Calculated properties

amorphous Si₃N₄ substrate covered with NH₂ at 4.3 per nm² and NH at 4.3 per nm², etch step (*N)2(*NH)Si(NH2) + HF(g) → (*N)2SiF(NH2)···*NH2 (HF adding across the Si-N back bond (to *NH)), at the Si that starts bonded to N at 1.71, N at 1.71, N at 1.81 and N at 1.85 Å, 1.16 nm² cell; transition-state theory on HSE06-D3(BJ)//r²SCAN+rVV10 (remark: r2SCAN+rVV10 missed its lab check on barriers; a lower path may exist; its edge-sharing tetrahedra may be unusually reactive; one patch of a glass that a learned potential made; one site of one small amorphous model; the surface is metastable, as it has a lower form); log10 of the forward rate per vacant site (s⁻¹) from the gas at a reactant partial pressure of 1 Torr and 250 °C -6.8; log10 of the forward rate per vacant site (s⁻¹) from the gas at a reactant partial pressure of 1 Torr and 600 °C -3.2; log10 of the rate constant in s⁻¹ for reaction from the adsorbed state at 25 °C -18.5; log10 of the rate constant in s⁻¹ for reaction from the adsorbed state at 250 °C -5.3; log10 of the rate constant in s⁻¹ for reaction from the adsorbed state at 600 °C 1.6
hydroxylated (0001) surface of α-quartz SiO₂ with 9.7 geminal Si-OH groups per nm², etch step (*O)SiF3 + MeOH(g) → *OH + SiF3(OCH3)(g) (MeOH breaking the last Si-O back bond; once the site has reacted with 1 HF), simulation cell of 1.44 nm²; transition-state theory on rev-vdW-DF2//r²SCAN+rVV10 (remark: r2SCAN+rVV10 missed its lab check on barriers); log10 of the forward rate per vacant site (s⁻¹) from the gas at a reactant partial pressure of 1 Torr and 25 °C -8.8; log10 of the forward rate per vacant site (s⁻¹) from the gas at a reactant partial pressure of 1 Torr and 250 °C -4.8; log10 of the forward rate per vacant site (s⁻¹) from the gas at a reactant partial pressure of 1 Torr and 600 °C -2.5; log10 of the rate constant in s⁻¹ for reaction from the adsorbed state at 25 °C -4.5; log10 of the rate constant in s⁻¹ for reaction from the adsorbed state at 250 °C 3.3; log10 of the rate constant in s⁻¹ for reaction from the adsorbed state at 600 °C 7.5
Si(111) with one H on each top Si atom, etch step (*Si)3SiH + HF(g) → (*Si)2SiHF + *SiH (HF breaking the Si-Si back bond), surface area of 1.15 nm² per cell; transition-state theory on HSE06-D3(BJ)//r²SCAN+rVV10 (remark: r2SCAN+rVV10 missed its lab check on barriers); base-10 logarithm of the forward rate per unoccupied site in s⁻¹, from the gas at 1 Torr, 25 °C -27.2; base-10 logarithm of the forward rate per unoccupied site in s⁻¹, from the gas at 1 Torr, 250 °C -14.1; base-10 logarithm of the forward rate per unoccupied site in s⁻¹, from the gas at 1 Torr, 600 °C -7.1; log10 of the rate constant (s⁻¹) from the adsorbed state at 25 °C -20.3
clean Si(001)-(2×1) surface, reaction SiH3Cl(g) → SiH2Cl* + H* (dissociative adsorption; SiH2Cl goes to the Ge atom and H to the Si atom) at the two atoms of one dimer (bare Si and bare Ge), A = 2.36 nm² per surface cell; transition-state theory on HSE06-D3(BJ)//r²SCAN+rVV10 (remark: r2SCAN+rVV10 missed its lab check on barriers); log10 of the rate in s⁻¹ per unoccupied site for gas-phase reactant at 1 Torr crossing the barrier at 400 °C 3.4; log10 of the rate in s⁻¹ per unoccupied site for gas-phase reactant at 1 Torr crossing the barrier at 600 °C 3.0; log10 of the rate in s⁻¹ per unoccupied site for gas-phase reactant at 1 Torr crossing the barrier at 800 °C 2.9; log10 of the rate in s⁻¹ per unoccupied site for gas-phase reactant at 1 Torr crossing the barrier at 1000 °C 2.8; log10 of the rate constant in s⁻¹ from the adsorbed state at 400 °C 10.0; log10 of the rate constant in s⁻¹ from the adsorbed state at 600 °C 10.5